Computed values

compound  symmetry  theory  result
Li2US3  C2/m  r2SCAN  density 4.79 g/cm³; ΔE vs. competing phases -23 meV per atom; E_coh 4.61 eV atom⁻¹; density of states at the Fermi energy 0.17 per eV per atom
YInS3  P21/m  r2SCAN  density 3.58 g/cm³; ΔE vs. competing phases 52 meV per atom; E_coh 4.61 eV atom⁻¹
Sc5S7  C2/m  PBEsol  density 3.34 g/cm³; ΔE vs. competing phases 37 meV per atom; density of states at the Fermi energy 0.22 per eV per atom
V7Mo  R-3m  r2SCAN  density 6.89 g/cm³; ΔE vs. competing phases 16 meV per atom; E_coh 4.83 eV atom⁻¹; density of states at the Fermi energy 1.27 per eV per atom
AuCd2  P63/mmc  r2SCAN  density 11.85 g/cm³; E_coh 2.01 eV atom⁻¹; density of states at the Fermi energy 0.236 per eV per atom
Ba3(BO3)P  P63/mmc  r2SCAN  density 4.65 g/cm³; ΔE vs. competing phases -34 meV per atom; E_coh 5.53 eV atom⁻¹
LiNb2O5  P-1  r2SCAN  density 4.94 g/cm³; ΔE vs. competing phases 63 meV per atom; E_coh 6.32 eV atom⁻¹
Cu2Al2Te3S  C2  r2SCAN+rVV10  density 5.04 g/cm³; ΔE vs. competing phases 33 meV per atom; E_coh 3.79 eV atom⁻¹